| crystal | case | functional | remark | Zr 3d5/2 core-level shift with respect to the substrate line [eV] |
|---|---|---|---|---|
| clean monoclinic ZrO₂(-111) surface | surface Zr atom (bonded to 6 O, and to N of the adsorbate; 0.8 Å below the adsorbate-free surface's top heavy atom; one of 2 alike) beside intact adsorbed Ta(NMe2)5, surface concentration Γ = 0.75 nm⁻² | PBEsol ΔSCF on r2SCAN+rVV10 geometries | its lab check passed, but had no case like this; partly dissociated, with a bond stretched by over 18%; less sure for a transition metal in a compound | -0.17 |